crystal	space group	expt.	functional	remark	E_form [eV/atom]
SbRhF6	R-3	-	N12	doubtful: it includes the strain energy of another functional's geometry	-2.0
Sc₆Ga₂C	No. 225	-	DFT-LDA	-	-0.6
V₆IrNi	No. 200	-	MACE-MPA-0 (machine-learned potential)	-	-0.3
BaCu₃In	No. 107	-	HSE06 hybrid DFT	-	-0.1
RbCsNa₂SeS	No. 44	-	r2SCAN+SOC	-	-1.3
CaCu2SiS4	I-42m	-	r2SCAN+D3(BJ)-ATM	-	-1.1
LaCePt₂In₆	No. 38	-	GGA-PBEsol	-	-0.6
Sr₂Zn₄AlGaGe₂	No. 38	-	vdW-DF3-opt2	-	-0.4
Mo₃Cu₂Al	No. 123	-	PET-OMat-S (machine-learned potential)	-	0.1
ordered Zn₀.₄Hg₀.₆Te	No. 119	-	r2SCAN meta-GGA	-	-0.3
Ca₂SnGeS₄	No. 10	-	r2SCAN meta-GGA	-	-1.3
L12 PtPd₃	-	-	PET-OMAD-S (machine-learned potential)	-	0.0
CaAl₂Si₂O₈	No. 147	CaAl2Si2O8 (anorthite, P-1): formation enthalpy = -4227.8 kJ/mol (298 K, calorimetry)	MS2	doubtful: it includes the strain energy of another functional's geometry	-3.2
LiNbO3	P4mm	LiNbO3 (R3c): formation enthalpy = -1338 kJ/mol	r2SCAN meta-GGA	-	-2.8
PtZn₂In	No. 119	-	SevenNet-0 (machine-learned potential)	-	-0.3
Zr₆CN₅	No. 162	-	r2SCAN meta-GGA	-	-1.7